Computed values

Calculations on zincblende AlAs (-4.5% biaxial (001) strain at constant perpendicular cell length) with GFN1-xTB (tight binding) yield a strain energy of 45.94 meV per atom and an average in-plane stress (σ_xx + σ_yy)/2 (tensile > 0) of -8.489 GPa.
Calculations on Ge2Sb2Te5 [Cm, #8] (+3% biaxial (001) strain at constant perpendicular cell length) with DFT (PBEsol) yield an average in-plane stress (σ_xx + σ_yy)/2 (tensile > 0) of 2.780 GPa.
Calculations on In5P4As [R3m] (+4.5% shear strain between [0001] and [1-100]) with DFT (PBEsol) yield a strain energy of 4.377 meV per atom and a stress in shear of 1.180 GPa.
With DFT (PBE), we obtain for La2RuAlO6 [P4/mmm, #123] (under 5 GPa) an a-axis length of 3.870 angstrom, a cell length c of 7.715 angstrom, a density of 7.214 g/cm^3, a nearest-neighbor distance averaged over all atoms of 2.062 angstrom and an average of the 6 shortest interatomic distances from the Ru site of 1.962 angstrom.
Calculations on Hf2ZrTiN4 [P2/m] with DFT (PBEsol) yield an a-axis length of 5.447 angstrom, a b-axis lattice constant of 3.153 angstrom, a cell length c of 5.454 angstrom, a density of 10.39 g/cm^3, a nearest-neighbor distance averaged over all atoms of 2.215 angstrom and a conventional unit-cell parameter β of 109.5 degrees.
With DFT (PBEsol), we obtain for NaIO2H2 [Cmcm, #63] (remark: doubtful) a directional harmonic mean hole mass ⟨1/m_h*⟩⁻¹ of 1.042 m0.
Calculations on Y4Sb2Se3 [P-43m, #215] (cell parameters taken from Y4Sb2Te3) with DFT (r2SCAN) yield a nearest-neighbor distance averaged over all atoms of 2.972 angstrom and an average of the 4 shortest interatomic distances from the Se site of 3.034 angstrom.
Calculations on CoNiCu [C2, #5] with EAM (force field) yield a bulk modulus K of 162 GPa.